DFT results

crystal, case, theory, remark, result
gaseous InMe2(dmae), name: (2-dimethylaminoethoxo)dimethylindium, ωB97M-V//ωB97X-D3(BJ), not checked against measurements; the ion is at best metastable; a dipole-bound anion wouldn't show in this basis, "electron affinity (adiabatic, anion rearranged) -0.15 eV"
gaseous CrH, name: chromium monohydride, r²SCAN-D4//ωB97X-D3(BJ), not checked against measurements; a ground state's spin is unsure, EA_ad 0.37 eV; VDE (anion) 0.39 eV
gaseous Se(iPr)2, name: diisopropylselenium, CCSD(T)//ωB97X-D3(BJ), not checked against measurements; the ion is at best metastable, AEA to a weakly bound anionic complex of fragments -0.45 eV; VDE of the anionic complex of weakly interacting fragments 2.07 eV
gaseous NEt, name: ethylnitrene, PBE0-D3(BJ)//ωB97X-D3(BJ), this method's mean absolute error is over its lab check's limit, EA_ad 0.20 eV
gaseous SnCl(AsH3), name: (arsine)chlorotin, ωB97M-V//ωB97X-D3(BJ), not checked against measurements, AEA to a weakly bound anionic complex of fragments 1.25 eV
gaseous HfF2(OH)2, name: difluorodihydroxohafnium, PBE0-D3(BJ)//ωB97X-D3(BJ), not checked against measurements; the ion is at best metastable; a dipole-bound anion wouldn't show in this basis, EA_ad -0.22 eV
gaseous allyl, name: allyl radical, PBE0-D3(BJ)//ωB97X-D3(BJ), this method's mean absolute error is over its lab check's limit, EA_ad 0.40 eV
gaseous SbCl(SMe), name: chloro(methanethiolato)antimony, ωB97M-V//ωB97X-D3(BJ), not checked against measurements, EA_ad 1.88 eV
gaseous Ru(Me-amd)2, "name: bis(N,N'-dimethylacetamidinato)ruthenium", PBE0-D3(BJ)//ωB97X-D3(BJ), not checked against measurements; the double hybrid and the other functionals disagree; more diffuse functions might bind the anion more, EA_ad 0.24 eV
gaseous TiCpH, name: (cyclopentadienyl)hydridotitanium, r²SCAN-D4//ωB97X-D3(BJ), not checked against measurements; a ground state's spin is unsure; more diffuse functions might bind the anion more, EA_ad 0.50 eV; VDE (anion) 0.52 eV
gaseous AlMe2(NEtMe), name: (ethylmethylamido)dimethylaluminium, CCSD(T)//ωB97X-D3(BJ), not checked against measurements; the ion is at best metastable, EA_ad -0.16 eV; VDE (anion) 0.47 eV
gaseous Hf(MeCp), name: (methylcyclopentadienyl)hafnium, CCSD(T)//ωB97X-D3(BJ), not checked against measurements; spin-contaminated; a ground state's spin is unsure; more diffuse functions might bind the anion more, EA_ad 0.37 eV
gaseous Te(SMe), name: (methanethiolato)tellurium, ωB97M-V//ωB97X-D3(BJ), not checked against measurements, EA_ad 1.92 eV
gaseous Ir(C2Me2), name: (2-butyne)iridium, ωB97M-V//ωB97X-D3(BJ), not checked against measurements; a ground state's spin is unsure, EA_ad 0.60 eV
gaseous NbBr2, name: niobium dibromide, PBE0-D3(BJ)//ωB97X-D3(BJ), not checked against measurements; a ground state's spin is unsure, EA_ad 1.69 eV; VDE (anion) 1.92 eV
gaseous IrH(CO), name: carbonylhydridoiridium, ωB97M-V//ωB97X-D3(BJ), "not checked against measurements; includes a large, rough spin-orbit shift", EA_ad 2.10 eV
gaseous MnBr(CO)5, name: bromopentacarbonylmanganese, PBE0-D3(BJ)//ωB97X-D3(BJ), not checked against measurements, EA_ad 1.68 eV; VDE (anion) 2.38 eV
gaseous PMe(OtBu), name: (tert-butoxo)(methyl)phosphorus, ωB97M-V//ωB97X-D3(BJ), not checked against measurements, EA_ad 0.52 eV
gaseous AlH3(OH2), name: aquatrihydridoaluminium, r²SCAN-D4//ωB97X-D3(BJ), not checked against measurements; the ion is at best metastable; a dipole-bound anion wouldn't show in this basis, AEA to a weakly bound anionic complex of fragments 0.16 eV
gaseous CoO, name: cobalt monoxide, PBE0-D3(BJ)//ωB97X-D3(BJ), not checked against measurements; a ground state's spin is unsure, EA_ad 1.56 eV
gaseous LaH(NH2), name: amidohydridolanthanum, ωB97M-V//ωB97X-D3(BJ), not checked against measurements, EA_ad 0.70 eV
gaseous AcOEt, name: ethyl acetate, CCSD(T)//ωB97X-D3(BJ), not checked against measurements; the ion is at best metastable, AEA to a weakly bound anionic complex of fragments -0.31 eV
gaseous ZrClI, name: chloroiodozirconium, B2GP-PLYP-D3(BJ)//ωB97X-D3(BJ), not checked against measurements; a ground state's spin is unsure, EA_ad 1.53 eV
gaseous HfCpF3, name: (cyclopentadienyl)trifluorohafnium, r²SCAN-D4//ωB97X-D3(BJ), not checked against measurements; the ion is at best metastable; a dipole-bound anion wouldn't show in this basis, EA_ad -0.06 eV
gaseous SiH(NHMe), name: hydrido(methylamido)silicon, r²SCAN-D4//ωB97X-D3(BJ), not checked against measurements; more diffuse functions might bind the anion more; the ion is at best metastable, EA_ad 0.18 eV; VDE (anion) 0.40 eV
gaseous ZnMe(OSiMe3), name: methyl(trimethylsiloxo)zinc, r²SCAN-D4//ωB97X-D3(BJ), not checked against measurements; the ion is at best metastable, EA_ad 0.02 eV; VDE (anion) 1.23 eV
gaseous SnMe2(Me-amd), "name: (N,N'-dimethylacetamidinato)dimethyltin", ωB97M-V//ωB97X-D3(BJ), not checked against measurements, "electron affinity (adiabatic, anion rearranged) 1.88 eV"
gaseous Hf(vinyl)(OMe)3, name: trimethoxo(vinyl)hafnium, B2GP-PLYP-D3(BJ)//ωB97X-D3(BJ), not checked against measurements; the ion is at best metastable, EA_ad -0.60 eV; VDE (anion) 0.47 eV
gaseous SeCl, name: selenium monochloride, B2GP-PLYP-D3(BJ)//ωB97X-D3(BJ), -, EA_ad 2.37 eV
gaseous SiH2(NHMe2), name: (dimethylamine)dihydridosilicon, r²SCAN-D4//ωB97X-D3(BJ), not checked against measurements; the ion is at best metastable; a dipole-bound anion wouldn't show in this basis, AEA to a weakly bound anionic complex of fragments 0.19 eV
gaseous PhPO3H2, name: phenylphosphonic acid, PBE0-D3(BJ)//ωB97X-D3(BJ), not checked against measurements; the ion is at best metastable, EA_ad 0.03 eV; VDE (anion) 0.42 eV
gaseous Si(OMe)3(O2CH), name: (formato)trimethoxysilane, ωB97M-V//ωB97X-D3(BJ), not checked against measurements; the ion is at best metastable, EA_ad -0.37 eV; VDE (anion) 2.01 eV